PdF2 [Pa-3] was studied in r2SCAN, where its largest local spin moment inside an integration sphere equals 1.36 μB, its splitting between spin-up and spin-down bands averaged over the top 1 eV of filled states equals 0.043 eV, its avg. spin splitting (CBM to CBM + 1 eV) equals 0.020 eV and its stabilization energy of the best altermagnetic state over the best competing magnetic state equals 2.9 meV per magnetic atom.
Within r²SCAN+U, SrBiCoRuO6 [Pc] is found to have a largest local spin moment inside an integration sphere of 2.59 μB and a stabilization energy of the best altermagnetic state over the best competing magnetic state of -7.1 meV per magnetic atom.